r2SCAN+SOC predicts that Zn$_{2}$Cs (Imma, No. 74) (remark: doubtful: it includes the strain energy of another functional's geometry) has a formation energy from the elements of 0.12 eV atom⁻¹.
GW (G0W0@r2SCAN) predicts that orthorhombic beryllium silicon nitride ((001)-plane biaxial strain: +1.6%, cell clamped out of plane) has a theoretical band gap of 7.03 eV.
SCAN predicts that La2Sc3P4As (Imm2) (+2.4% biaxial strain in the (010) plane, other dimensions held) has a D(E) averaged from about 0.2 eV below to about 0.2 eV above E$_{F}$ of 0.070 states/eV per atom.
PET-OMat-S (machine-learned potential) predicts that ordered Hf$_{0.25}$Ti$_{0.75}$C (Pm-3m, No. 221) has a speed of sound (longitudinal, polycrystalline) of 8.024 km/s, a shear sound speed (polycrystalline) of 4.732 km/s and a Θ$_{D}$ (elastic) of 704.7 K.
HSE06 hybrid DFT predicts that Sr2BaIn (P4mm) has a formation energy from the elements of -0.26 eV atom⁻¹.
r2SCAN+D3(BJ) gives OsRbF$_{6}$ (R-3m, No. 166) (keeping the CsOsF$_{6}$ lattice) a net magnetic moment μ of 0.38 Bohr magnetons per atom.
r2SCAN meta-GGA gives TlNa$_{2}$SbSe$_{4}$ (I-42m, No. 121) a formation energy from the elements of -0.71 eV atom⁻¹.
HISS gives Cu$_{3}$V (Pm-3m, No. 221) an elastic stiffness coefficient c$_{44}$ of 53.09 GPa, a largest local spin magnetic moment μ$_{spin}$ of 2.699 Bohr magnetons, a Poisson's ratio ν$_{H}$ in the Hill approximation of 0.351, a speed of sound (longitudinal, polycrystalline) of 4.438 km/s, a shear sound speed (polycrystalline) of 2.124 km/s and a Θ$_{D}$ (elastic) of 298.8 K.